Computed values

crystal	symmetry	case	theory	result
molybdenum sulfide (MoS3)	Imma	(001)-plane biaxial strain: +2%	DFT-HSE06	lowest optical phonon at the zone centre (negative if imaginary) -255.6 cm⁻¹
Ba1 I1 N1 Sr1	P-6m2	-	DFT-r2SCAN	lowest optical phonon at the zone centre (negative if imaginary) 34.13 cm⁻¹; mean lattice thermal conductivity at 300 K 1.820 W/(m K); lattice thermal conductivity across the c axis at 300 K 2.053 W/(m K); lattice thermal conductivity along the c axis at 300 K 1.355 W/(m K); mean lattice thermal conductivity at 300 K with a single isotope of each element 1.822 W/(m K)